Calculated properties

## clean TiN(100) surface, reaction MoO2Cl2 → MoO2Cl* + Cl* at a full inhibitor layer of pyridine (bound by pyridine → C5H4N* + ½ H2; 4.5 per nm²), 1.78 nm² surface unit cell, gas-phase pressure of 10 Pa
transition-state theory on optB88-vdW//r2SCAN+rVV10 results
remark: not checked against measurements; from a constrained structure, not a true saddle; the adsorbed precursor is ionized, so this holds only at about one per cell; the product can fall back, so it assumes a further step that takes 1 s; the top may be a constrained point on the way into the layer; with estimated vibrations
lg(r_net / s⁻¹) per site, competing pathways excluded, T = 250 °C: -0.4
lg(r_net / s⁻¹) per site, competing pathways excluded, T = 400 °C: -3.5
lg(r_net / s⁻¹) per site, competing pathways excluded, T = 550 °C: -5.4

## D019 YAl3, geometry optimized at the r²SCAN level
LAK + Boltzmann transport with a constant mean free path results
remark: the same calculation in r2SCAN missed its lab check; so anisotropic that a polycrystal's value can lie far from the mean
ordinary Hall coefficient R_0 at 295 K in a weak field parallel to a (negative for electron-like carriers): 2.59 ×10⁻¹⁰ m³/C
low-field ordinary R_H (295 K, H ∥ c): 0.533 ×10⁻¹⁰ m³/C
ordinary Hall coefficient R_0 in the weak-field limit at 295 K, averaged over directions (negative for electron-like carriers): 1.90 ×10⁻¹⁰ m³/C

## amorphous InGaZnO4 of low density (5.24 g/cm³), In atom (bonded to 6 O; 3.59 Å from the defect) at an O vacancy (charge 0; the missing O was bonded to 2 In and 1 Ga; nearest metals In at 1.7 Å, In at 1.8 Å, Ga at 2.2 Å, Ga at 2.9 Å and In at 3.4 Å)
r2SCAN meta-GGA results
remark: such values missed their lab check, which had only other elements; a learned potential made the glass; the sign means little, as η is near 1
C_Q(¹¹⁵In): 232 MHz
asymmetry parameter of the nuclear quadrupole interaction: 0.90

## CHCCC(ads) → CHC(ads) + C2(ads) on Al3Ta(110) with Al termination
harmonic transition-state theory on rev-vdW-DF2 results
remark: this method missed its lab check on barriers
log10 of the rate constant of the forward reaction in s⁻¹ at 200 °C: -3.7
log10 of the rate constant of the forward reaction in s⁻¹ at 300 °C: -0.7
log10 of the rate constant of the forward reaction in s⁻¹ at 400 °C: 1.3
log10 of the reverse reaction rate per site in s⁻¹ at unit coverages and 300 °C: 2.9

## Be + Cu system (two neutral atoms in free space), lowest-energy spin-unrestricted solution found
scalar-relativistic r2SCAN results
expectation value of S² at a separation of 0.1 Å: 3.75
expectation value of S² at a separation of 0.125 Å: 3.75
expectation value of S² at a separation of 0.15 Å: 3.75
expectation value of S² at a separation of 0.2 Å: 3.75
expectation value of S² at a separation of 0.25 Å: 3.75
expectation value of S² at a separation of 0.3 Å: 3.75

## cubic BAs, boron-site indium, with 1 × 10²⁰ cm⁻³ of charge-neutral defects
PBEsol (partly with r2SCAN force constants) + T-matrix and Boltzmann transport results
remark: the same calculation in r2SCAN missed its lab check; from a small supercell, whose images affect the defect strongly
lattice thermal conductivity at 300 K with defect scattering from the mass difference only: 152 W/m·K
phonon thermal conductivity at 300 K with defect-induced force-constant changes but no mass difference: 176 W/m·K

## AlIr [Pm-3m, No. 221], free-standing (110) nanofilm (thickness 0.21 nm), 1 monolayer
r2SCAN meta-GGA results
remark: magnetic here, unlike the bulk, perhaps spuriously
largest atomic moment, m_max: 0.71 μ_B
minimum local magnetic moment (negative if antiparallel to the largest): -0.02 μ_B
net magnetic moment per 2-atom cell (sum of atomic moments): 0.69 μ_B

## platinum (110) surface, bare before adsorption, with 4.6 × 10¹⁴ Cl atoms/cm² adsorbed, reaction HCl(g) → Cl(surface) + 1/2 H2(g), A = 0.87 nm² per surface cell
r2SCAN+rVV10 results
remark: this method missed its lab check; its electronic state is in doubt; r2SCAN+rVV10's magnetism here may be an artefact
mean ΔE_rxn from zero up to this coverage: -1.22 eV

## Ti2CN [I41/amd, No. 141], V_Ti–H complex, nearest neighbors of H: 1 C
PBEsol on rescaled r2SCAN geometries results
remark: not checked against measurements
vacancy trapping energy of interstitial hydrogen neglecting zero-point energy (positive when trapping is favorable): 1.89 eV
H–vacancy binding energy (relative to interstitial H, positive for attraction, with r2SCAN ZPE correction): 1.95 eV

## interstitial Rh in amorphous TaB2, largest interstitial voids as initial sites, relaxed, arithmetic mean over sites
r2SCAN meta-GGA results
remark: this method missed its lab check; a learned potential made the glass; other atoms move most in some hops; single hops understate the barrier to diffusion
lowest barrier for a single hop: 1.88 eV
E_sol at the saddle point of the easiest hop, referenced to bulk Rh: 1.83 eV

## wurtzite-type GaN containing O at 6.25% of anion sites and charge-balancing cation vacancies at 2.08% of cation sites, Ga47N45O3 cell at its equilibrium lattice parameters
DFT-LDA results
remark: not checked against measurements
v_L along c at constant D: 7.95 km/s

## gas-phase dissociative ionization e⁻ + ZrCp2Cl → ZrCpCl⁺ + Cp + 2 e⁻
r2SCAN-D4//ωB97X-D3(BJ) results
remark: not checked against measurements
thermodynamic threshold (T = 0 K): 10.70 eV

## amorphous Al2O3, one H2 molecule
PBE0-D3(BJ) on r2SCAN+rVV10 geometries results
remark: not checked against measurements; a learned potential made the glass
gas permeation barrier, taken as the maximum insertion energy along the easiest path through the glass with respect to the free gas (median of 5 supercells): 1.92 eV
migration barrier from the lowest-energy site to the highest saddle point on the most favorable path through the glass, median across 5 simulation cells: 1.79 eV

## 4H hexagonal CaGeO3, stress-free, space group P31c
HSE06 on r2SCAN+rVV10 geometries results
remark: not checked against measurements; the 4H hexagonal cell's phonons weren't tested
calculated electronic band gap: 4.83 eV

## amorphous indium zinc oxide with an atomic In:Zn ratio of 1:3, O atom (neighbours Zn at 1.84 Å (which has 3 O), Zn at 1.92 Å (4 O), Zn at 2.01 Å (4 O), Zn at 2.12 Å (5 O); 2.83 Å from the defect) at an O vacancy (charge +2; the missing O was bonded to 2 In and 1 Zn; nearest metals In at 2.3 Å, Zn at 2.3 Å, In at 2.7 Å, Zn at 2.8 Å and Zn at 2.9 Å)
HSE06 on r2SCAN geometries results
remark: such values missed their lab check; a learned potential made the glass
¹⁷O quadrupolar coupling constant C_Q: 2.88 MHz
asymmetry parameter of the nuclear quadrupole interaction: 0.15

## In2S3 monolayer (α-In2Se3 prototype), uniform polarization reversal at fixed lattice
r2SCAN meta-GGA results
remark: not checked against measurements
switching barrier: 40.50 meV per 5-atom cell